{"formula": "the reaction Rh(CH3NC(CH3)NCH2)* → Rh* + CH3NC(CH3)NCH2* on Rh(111)", "xc": "optB88-vdW//rev-vdW-DF2", "remark": "this method puts whole depositions too far uphill", "reaction energy at infinite separation of the adsorbed species [eV]": -0.04}
{"formula": "bare (110) face of molybdenum", "case": "reaction Mo(cht)(CO)3 → Mo(cht)(CO)2* + CO* (Mo(cht)(CO)3 = tricarbonyl(cycloheptatriene)molybdenum) at a full inhibitor layer of (dimethylamino)trimethylsilane (bound by SiMe3(NMe2) → SiC5H14N* + ½ H2; 2.0 per nm²), less one molecule per cell,, 1.54 nm² cell", "xc": "r2SCAN+rVV10", "remark": "not checked against measurements", "E(adsorbed products) − E(separated reactants) [eV]": -5.88}